Simulation summary

CuAu-ordered GaAlAs2 (P-4m2); rSCAN; me* 0.16 m₀
Al1 Cu2 O4 Sc1 (C2/m, #12); GGA-PBE; me* 0.64 m₀
Ge2 Sc2 Se5 (P3̄m1, #164); r2SCAN+rVV10; me* 0.28 m₀
Al1 B1 N3 Sc1 (P3m1, #156); AM05 (remark: doubtful); me* 2.31 m₀
4H-SiC (P63mc), -3.6% biaxial strain in the (0001) plane; GGA-PBE; me* 0.35 m₀ [experiment: unstrained SiC (4H, P63mc): electron mass 0.36 m_e (300 K)]
Mg4 S1 Se2 Te1 (Amm2, #38); PBE+D3(BJ); me* 0.22 m₀
Pb1 Se1, sheet, uniaxial strain εyy = -0.5%, y in-plane and ⊥ shortest lattice vector; rVV10; me* 0.13 m₀
Ga1 In1 Sc2 Se6 (R3, #146), biaxial ε∥ = +2%, (0001) plane; GLLB-SC; me* 0.48 m₀
O8 Si1 Sn3 (Pmmm, #47), biaxial ε∥ = -1%, (010) plane; r2SCAN+rVV10; me* 0.23 m₀
Bi4 O3 S3 (C2, #5); r2SCAN+D3(BJ)-ATM; me* 0.32 m₀
Mo3 O12 W1 (Pm, #6), uniaxially strained by +2.4% along [100]; r2SCAN+rVV10; me* 1.17 m₀
In3AlP3Sb (Amm2); DFT-LDA (remark: doubtful: the gap is so narrow that the bands may be inverted); me* 0.05 m₀